Computed values

We ran GAM on a Cd-on-In substitution in ordered In₀.₅Ga₁.₅NSb (space group C2) (1 in every 4 substituted) and found that its substitutional energy is 0.43 eV.
When a Ba-on-Mg substitution in magnesium selenate (space group Pnma) (1 in every 8 substituted) is calculated with r²SCAN (remark: doubtful: the cell isn't fully relaxed), the substitutional energy is 0.34 eV.
When Pb substituting for Al (14-fold site) in Fe4Al3Si (space group P4/mmm) (1 in 12) is calculated with GGA-PBEsol, the substitutional energy is 3.31 eV.
When a Ni-on-Co substitution (site 2 of 3) in Al₄Co₅Ge (space group P4/mmm) (1 in every 20 substituted) is calculated with r²SCAN (remark: doubtful: it includes the strain energy of another functional's geometry), the substitutional energy is -0.28 eV.
When an Al-on-Zn substitution in AgY₅Zn₂ (space group Fmmm) (1 in every 8 substituted) is calculated with LDA (remark: doubtful: it includes the strain energy of another functional's geometry), the substitutional energy is -0.15 eV.
We ran SevenNet-0 (machine-learned potential) on an Ir-on-Co substitution in Co₂Hf₅Pt (space group Fmmm) (1 in every 8 substituted) (remark: doubtful) and found that its substitutional energy is -0.99 eV.
When an Au-on-Ca substitution in rock salt quicklime (1 in every 16 substituted) is calculated with LDA (remark: doubtful: it includes the strain energy of another functional's geometry), the substitutional energy is 7.30 eV.
When a K-on-Sr substitution in ordered SrPd₂In₁.₅Ga₀.₅ (space group P4̄m2) (1 in every 8 substituted) is calculated with HSE06 (remark: doubtful: it includes the strain energy of another functional's geometry), the substitutional energy is 1.56 eV.